{"formula": "clean tungsten (110) surface", "case": "reaction [C7H5O2]* + MoCl5 → Cl* + [C7H5O2]MoCl4* at a full inhibitor layer of benzoic acid (bound by PhCOOH → C7H5O2* + ½ H2; 2.0 per nm²), 1.48 nm² cell", "xc": "rev-vdW-DF2//r²SCAN+rVV10", "remark": "not checked against measurements; from a constrained structure, not a true saddle", "TS energy relative to separated reactants [eV]": -0.87, "E_TS − E_IS, with the adsorbed state as initial state (IS) [eV]": 0.55}
{"formula": "clean ruthenium (0001) surface", "case": "bis(ethylcyclopentadienyl)ruthenium adsorbed on a full inhibitor layer of (tert-butyl)(dimethylamino)dimethylsilane (bound by SiMe2(tBu)(NMe2) → SiC8H20N* + ½ H2; 1.9 per nm²), less one molecule per cell,, 1.57 nm² cell, gas at 10 Pa", "xc": "transition-state theory on r²SCAN+rVV10", "remark": "not checked against measurements; the inhibitors move aside, over an unknown barrier; with estimated vibrations", "log10 θ_eq of the intact molecule at 250 °C, neglecting reactions": 0.0}
{"formula": "amorphous HfO2 with 6.7 OH per nm²", "case": "reaction O-H* + MoCl5 → O-MoCl4* + HCl at a full inhibitor layer of bis(dimethylamino)dimethylsilane (bound by SiMe2(NMe2)2 + H* → SiC4H12N* + C2H7N; 1.7 per nm²), less one molecule per cell,, 1.19 nm² cell, gas at 10 Pa", "xc": "transition-state theory on r²SCAN+rVV10", "remark": "not checked against measurements; an unconfirmed saddle; its electronic state is in doubt; one patch of a glass that a learned potential made; with estimated vibrations", "log10 of the net turnover frequency in s⁻¹ at 250 °C, neglecting competing reactions": 4.1, "log10 of the net turnover frequency in s⁻¹ at 400 °C, neglecting competing reactions": 4.1, "log10 of the net turnover frequency in s⁻¹ at 550 °C, neglecting competing reactions": 4.0}
{"formula": "amorphous SiO2 with 4.1 OH per nm², carrying the product of O-H* + Ru(cymene)(chd) → O-Ru(cymene)(chd·H)*", "case": "reaction Ru(cymene)(chd·H)* + H2 → RuH(cymene)* + chd·H2, 1.45 nm² cell, gas at 10 Pa", "xc": "transition-state theory on rev-vdW-DF2//r²SCAN+rVV10", "remark": "not checked against measurements; a higher saddle may lie on the way; a lower path may exist; a structure isn't fully relaxed; one patch of a glass that a learned potential made; the precursor's own reaction is doubtful; the slab has a lower form; with estimated vibrations", "common logarithm of the forward reaction rate coefficient (per second, from the adsorbed state) at 250 °C": -2.7}
{"formula": "clean TiN(100)", "case": "tricarbonyl(trimethylenemethane)ruthenium adsorbed on a full inhibitor layer of phenol (bound by phenol → C6H5O* + ½ H2; 5.6 per nm²), less one molecule per cell,, 1.78 nm² cell", "xc": "transition-state theory on optB88-vdW//r²SCAN+rVV10", "remark": "not checked against measurements; with estimated vibrations", "E_a(molecular desorption, 250 °C) in the Arrhenius rate law [eV]": 0.80, "log10 of the molecular desorption rate constant in s⁻¹ at 150 °C": 8.1, "log10 of the molecular desorption rate constant in s⁻¹ at 250 °C": 9.9, "log10 of the molecular desorption rate constant in s⁻¹ at 350 °C": 11.1}
{"formula": "bare Cu(111)", "case": "reaction RuCpEt(CO)2 → Ru(C5H5)Et(CO)* + CO* (RuCpEt(CO)2 = dicarbonyl(cyclopentadienyl)(ethyl)ruthenium) at a full inhibitor layer of butanethiol (bound by BuSH → C4H9S* + ½ H2; 6.1 per nm²), 1.48 nm² cell, gas at 10 Pa", "xc": "transition-state theory on optB88-vdW//r²SCAN+rVV10", "remark": "not checked against measurements; a surface atom is drawn up, over an unknown barrier; from a constrained structure, not a true saddle; its electronic state is in doubt; the final products' energy is unknown; with estimated vibrations", "log10 of the net turnover frequency in s⁻¹ at 150 °C, neglecting competing reactions": -38.8, "log10 of the net turnover frequency in s⁻¹ at 250 °C, neglecting competing reactions": -31.8, "log10 of the net turnover frequency in s⁻¹ at 350 °C, neglecting competing reactions": -26.9}
{"formula": "bare Mo(110)", "case": "reaction MoO2Cl2 → MoOCl2* + O* at a full inhibitor layer of butanethiol (bound by BuSH → C4H9S* + ½ H2; 5.9 per nm²), less one molecule per cell,, 1.54 nm² cell", "xc": "rev-vdW-DF2//r²SCAN+rVV10", "remark": "not checked against measurements", "final-state energy with products adsorbed, relative to reactants at infinite separation [eV]": -3.66}